Simulation summary

Q: What does DFT-HSE06 give for the (110) surface of V5W4Ru (P4/mmm) (8.6 Å film) (remark: doubtful: it includes the strain energy of another functional's geometry)?
A: The surface energy σ is 3.32 J m-2.

Q: What does DFT-HSE06 give for CaYAsS (R3m, No. 160)?
A: The unit cell dimension a is 4.088 Å, the lattice constant c is 20.09 Å, the density is 4.043 g/cc, the average nearest-neighbor distance ⟨d_NN⟩ is 2.867 Å and the mean bond length at the As site for 6-fold coordination is 2.882 Å.

Task: estimate the DFT-HSE06 result for a (010)-oriented Cu₂CdSiS₃Se surface (Cm, No. 8) (t_film = 7.7 Å).
Answer: surface energy σ 0.47 J m-2

Task: estimate the rev-vdW-DF2 result for a (100)-oriented TiSiNbGe₃ surface (C2, No. 5) (t_film = 6.4 Å) (remark: doubtful: it includes the strain energy of another functional's geometry).
Answer: surface energy σ 1.70 J m-2

Q: What does mBEEF give for a neutral bismuth vacancy in BiSbTe (Pnma, No. 62) (24-atom host supercell, chemical potentials taken from the elemental phases) (remark: doubtful: it includes the strain energy of another functional's geometry)?
A: The defect formation energy is 0.97 eV.

Q: What does DFT-HSE06 give for the (010) surface of Ga4NP2As (Cm) (7.4 Å film)?
A: The ionization potential (IP) is 5.90 eV.

Q: What does DFT-r2SCAN give for Rh3Pt (Pm-3m)?
A: The electronic DOS in a window of about ±0.4 eV centered on the Fermi energy is 1.456 states/eV per atom.

Q: What does PET-MAD-S 1.6 (machine-learned potential) give for Ti3Cu4Si2 (P-62m)?
A: The atomic volume is 13.5 Å3/atom.

Q: What does DFT-r2SCAN give for a (110)-oriented ZrTi₂C₃ surface (I4/mmm, No. 139) (t_film = 8.9 Å)?
A: The surface energy σ is 1.61 J m-2.

Task: estimate the DFT-r2SCAN result for CaPdAs₂ (Cmcm, No. 63).
Answer: unit cell dimension a 4.263 Å, cell parameter along the b axis 16.69 Å, lattice constant c 4.684 Å, density 5.907 g/cc, average nearest-neighbor distance ⟨d_NN⟩ 2.640 Å and shortest interatomic distance 2.466 Å

Q: What does DFT-r2SCAN give for Ta₃Mo (P4/nmm, No. 129)?
A: The atomic volume is 17.3 Å3/atom.

Q: What does BEEF-vdW give for Ga substituting for Al (next to 4 Al and 8 Pt) in Pt4CuAl3 (C2/m) (1 in 12)?
A: The substitution energy is 1.00 eV.